Computed values

- Y5ScNi2Zn4 in No. 12: DFT-PBEsol transverse speed of sound in a polycrystal 2.494 km/s, elastic Debye temperature 305.0 K
- In3GaAsPSb2 in No. 38: PET-MAD-S 1.6+D3(BJ) (machine-learned potential) formation energy -0.23 eV per atom
- SrBe2N2 in I4/mcm: DFT-PBEsol computed band gap 1.94 eV
- Ti5InBi2 in No. 140, (1 0 0) slab, 10.6 Å film: DFT (r2SCAN) surface energy 1.36 J/m²